At the ωB97M-V//ωB97X-D3(BJ) level, gaseous CH2I⁻ (anion of: iodomethyl radical) shows a ground-state spin multiplicity of 1.
According to ωB97M-V//ωB97X-D3(BJ), gaseous ReO2Me⁻ (anion of: methyldioxorhenium) has a ground-state spin multiplicity of 2.